First-principles data

Crystal & Space group & Case & Theory & Remark & Result \\
\hline
(110) In4Rh5Zr surface & No. 123 & 9.2 Å slab & HSE06 & - & calculated band gap 0.00 eV \\
Y2Cu3InGa4 & P-4m2 & neutral Cu interstitial, 30-atom cell, from the pure elements & HSE06 & doubtful: it includes the strain energy of another functional's geometry & formation energy 1.50 eV \\
AlZnZr2 & - & thin film exposing the (100) face, thickness ≈ 11 Å, indexed as {110} in the underlying tetragonal cell, Ga substituted for the outermost Al & HSE12s & - & density of states within about 0.2 eV of the Fermi level 0.818 states/eV per atom \\
CuRh3Y2 & No. 166 & gold dopant on a copper site, 25% Au-doped & PBEsol & - & density of states within about 0.4 eV of the Fermi level 0.747 states/eV per atom \\
ordered YAs0.5Sb0.5 & No. 166 & - & r2SCAN+SOC & - & density of states within about 0.4 eV of the Fermi level 0.122 states/eV per atom \\
(010) F6Ge2Pb surface & No. 12 & 6.9 Å slab & HSE06 & doubtful: it includes the strain energy of another functional's geometry & surface energy -0.05 J/m² \\
S4Se2Sn3 & No. 12 & freestanding sheet, 1 layer thick & rev-vdW-DF2 & - & ionization energy 6.34 eV \\
Ca2SnO4 (calcium orthostannate) & No. 55 & carbon dopant on an oxygen site (5-fold site), 1/32 substitution & r²SCAN & - & substitution energy 8.76 eV \\
Mg6SSe5 & No. 12 & - & HSE06 & - & calculated band gap 2.79 eV \\
Cu2Sc3Zn & No. 164 & neutral interstitial oxygen, 36 atoms/cell & PBEsol & - & density of states within about 0.4 eV of the Fermi level 0.845 states/eV per atom \\
(101) HfNi5Sc4 surface & No. 123 & 9.2 Å slab & r²SCAN & - & work function 3.70 eV \\
(110) HfO4W surface & No. 109 & 4.8 Å slab & r²SCAN & - & mean distance to the nearest neighbour 1.903 Å; distance between the film's outermost nuclei 4.943 Å; shortest distance between two atoms 1.818 Å \\
VOF (vanadium(III) oxyfluoride) & No. 92 & neutral fluorine vacancy defect, pure-element reservoirs, 24-atom supercell & r2SCAN+rVV10 & doubtful: it includes the strain energy of another functional's geometry & formation energy 6.11 eV \\
Ge2ScY2 & No. 127 & - & SevenNet-0 (machine-learned potential) & - & volume 23.3 Å³ per atom \\
NTaV & No. 156 & neutral nitrogen vacancy defect, 27 atoms/cell & r²SCAN & - & mean outward shift of the defect site's first shell of neighbours 0.057 Å; largest shift of a host atom 0.127 Å \\
ordered Hf0.125Ti0.875N & No. 65 & neutral interstitial nitrogen, 32 atoms/cell & SOGGA & - & density of states within about 0.4 eV of the Fermi level 0.381 states/eV per atom \\
(11-20) ordered Rb0.5K0.5AgTe surface & No. 164 & 11.8 Å slab & PBEsol & - & electron affinity 3.08 eV \\
AuInPt6 & No. 123 & neutral interstitial carbon, 32 atoms/cell & r²SCAN & - & largest shift of a host atom 0.116 Å \\
Pt4Se8Te2Ti & No. 156 & neutral interstitial copper, pure-element reservoirs, 45-atom supercell & rVV10 & - & formation energy 0.52 eV \\
Br3Ca3P & No. 221 & - & LAK & - & hole mass (harmonic mean over directions) 0.500 m_e \\
(001) Ag2BaHfSe4 surface & No. 23 & 8.5 Å slab & rMS-RPBEl & - & calculated band gap 1.79 eV \\
(100) Cu2La2O5 surface & No. 55 & 10.8 Å slab & vdW-DF3-opt1 & doubtful: it includes the strain energy of another functional's geometry & surface energy 1.73 J/m² \\
(001) N4ScZr4 surface & No. 87 & 6.8 Å slab & PBEsol & - & surface energy 1.60 J/m² \\
Cd2SeTe & Pmn21 & (100) surface, 8.9 Å film & HSE06@PBE & - & calculated smallest direct gap 2.067 eV \\
C4Ta3Ti3V2 & No. 156 & molybdenum dopant on a tantalum site (site 2 of 3), 1/12 substitution & PET-OMat-S (machine-learned potential) & - & substitution energy 1.11 eV \\
(11-20) BaF6Mo surface & No. 166 & 11.2 Å slab & r2SCAN+D3(BJ)-ATM & - & largest spin moment on one atom 1.256 μB \\
Sr2Ir4InGe3 & C222 & Si substituting for Ge (4-fold site), 1 in 9 & r²SCAN & - & substitution energy -0.28 eV \\
(10-10) MgS3Sr2 surface & No. 164 & 14.0 Å slab & TASK & - & electron affinity 1.08 eV \\
WMo4Si3 & I4/mcm & (101) surface, 10.9 Å film & PET-OMat-S (machine-learned potential) & - & surface energy 2.28 J/m² \\
LaNO2Sc2 & No. 164 & neutral interstitial carbon, pure-element reservoirs, 54-atom supercell & HSE06 & doubtful: it includes the strain energy of another functional's geometry & formation energy 3.74 eV \\
Au4LaMgZn2 & No. 166 & lithium dopant on a magnesium site, 1/4 substitution & HSE06 & - & density of states within about 0.4 eV of the Fermi level 0.373 states/eV per atom \\
In2PSb & P-3m1 & (10-10) surface, 6.9 Å film & HSE06 & - & calculated band gap 0.00 eV \\